We ran PBEsol at r2SCAN's lattice on interstitial Li next to interstitial O in diamond cubic Si [Fd-3m] (charge +1, Cs symmetry) and found that its average O–Si bond length (2 bonds of the defect O, 64-site supercell, single k-point) is 1.657 Å and its Li-O bond distance at the defect in the 64-site cell with one k-point is 1.851 Å.
When interstitial O in amorphous In-Ga-Zn oxide (In:Ga:Zn = 3:1:1) (at a site where it rests at charge 0 as a peroxide ion, with O bonded to Ga at 2.08 Å, In at 2.11 Å, and O bonded to In at 2.18 Å, In at 2.24 Å, In at 2.43 Å) is calculated with DD-PBE0 (remark: a learned potential made the glass; not checked against measurements, and a related check on crystals missed; a single hole may be bound too weakly; one site in one model; a lower form of another sort isn't counted), the (0/-) level's depth below the conduction band minimum is 1.04 eV, the (-/2-) level's depth below the conduction band minimum is 1.53 eV, the (0/-) level relative to the valence band maximum is 2.07 eV and the (-/2-) level relative to the valence band maximum is 1.59 eV.
When N in place of one Ta atom 0.8 Å below the Si-terminated TaSi2(10-12) surface (N relaxes off the site) is calculated with RPBE on rescaled rev-vdW-DF2 geometries (remark: the same calculation in rev-vdW-DF2 missed its lab check on pure metals; a host atom moved far off its site; metastable, as a structure with a displaced host atom lies lower), the substitution energy E$_{sub}$ with NH$_{3}$ gas minus 3/2 H$_{2}$ as the N reservoir and solid Ta as the Ta reservoir is 3.35 eV and the energy of the impurity at this site relative to the same kind of site 4.2 Å deep (negative means more stable here) is -1.91 eV.
We ran LAK ΔSCF on r2SCAN geometries on an O atom (neighbours Ga at 1.85 Å (which has 4 O), Zn at 1.91 Å (4 O), In at 2.14 Å (5 O)) in amorphous In-Ga-Zn-O (In:Ga:Zn = 4:2:3) (defect-free, quenched sample 3) (remark: not checked against measurements; a learned potential made the glass) and found that its O 1s BE shift vs. mean O BE of the defect-free film is -0.28 eV.
When a parallel bilayer of boron phosphide on WS2 sliding from AbA Bc to AbA Ca stacking (sites lettered from the bottom, anions in capitals, strained to a common lattice) is calculated with DFT-LDA (remark: not checked against measurements; only one of the two stackings is stable, so it can't switch), the electrostatic potential step change (top − bottom, in vacuum) is -22.4 mV and the switchable out-of-plane polarization P_2D (half the absolute change in dipole per area) is 0.099 pC/m.
We ran HSE06 ΔSCF on a Ge atom (bonded to 2 Si at 2.40 to 2.43 Å and 2 Ge at 2.44 to 2.47 Å; 1.9 Å into the Si0.5Ge0.5 from the interface) in a stack of SiO$_{2}$ on the (001) surface of relaxed Si$_{0.5}$Ge$_{0.5}$ (remark: atoms' shifts narrowly missed their lab check; one small model of the interface; the alloy is an ordered stand-in) and found that its ΔE$_{B}$(Ge 2p) referenced to the average line position inside the Si$_{0.5}$Ge$_{0.5}$ is 0.00 eV.
When a Zn atom (neighbours O at 1.85, 2.02 and 2.07 Å; H at 1.67 Å; nearest metal Ga at 2.75 Å; 1.67 Å from the defect) at interstitial H (charge 0; as H on metal; nearest metals Zn at 1.7 Å, Zn at 1.8 Å, Zn at 3.1 Å, Zn at 3.3 Å and Ga at 3.3 Å) in amorphous Ga-Zn mixed oxide with a molar Ga-to-Zn ratio of 1:5 is calculated with LAK on r2SCAN geometries (remark: a learned potential made the glass; the structure isn't a minimum in HSE06; the isotropic part lacks core polarization; this form is never the stable one in HSE06), the isotropic part of the ⁶⁷Zn hyperfine interaction is 4.8 MHz, the smallest-magnitude principal value of the ⁶⁷Zn hyperfine tensor is 2.4 MHz, the intermediate-magnitude principal component of the zinc-67 hyperfine interaction is -4.9 MHz and the ⁶⁷Zn hyperfine tensor eigenvalue of greatest magnitude is 17.1 MHz.
When 3C-SiC (F-43m) with As on 3.12% of the C sites (1.5×10²¹ cm⁻³) (periodic array of neutral dopants, at the undoped r2SCAN lattice, no spin-orbit coupling) is calculated with r2SCAN meta-GGA (remark: not checked against measurements), the E$_{F}$ − E$_{C}$ (undoped host with the same number of electrons in jellium) is 0.644 eV.
When gaseous BrCN (name: cyanogen bromide) is calculated with CCSD(T)//ωB97X-D3(BJ) (remark: not checked against measurements), the AEA is 1.32 eV and the VDE of the anion is 3.49 eV.
We ran RPBE//r2SCAN+rVV10 on the reaction As4(g) → As4* (adsorption of a growth species) on clean InP(001) with the (2×4) mixed-dimer reconstruction (2.77 nm² cell) (remark: not checked against measurements) and found that its ΔE$_{ads}$ (negative when energetically favorable) is 0.02 eV.
We ran LAK on r2SCAN geometries on a Zn atom (bonded to 4 O; 3.77 Å from the defect) at interstitial H (charge +1; as a hydroxyl; nearest metals Zn at 2.4 Å, Zn at 2.6 Å, Zn at 2.9 Å, In at 2.9 Å and In at 3.4 Å) in amorphous In-Ga-Zn oxide (In:Ga:Zn = 1:1:2) (remark: such values missed their lab check; a learned potential made the glass) and found that its QCC C_Q for Zn-67 is 21.3 MHz.
When the EI fragmentation TaF$_{5}$(OH$_{2}$) + e⁻ → [H$_{2}$O]⁺ + TaF$_{5}$ + 2e⁻ (gas phase) is calculated with ωB97M-V//ωB97X-D3(BJ) (remark: not checked against measurements), the thermodynamic threshold energy at 0 K is 13.40 eV.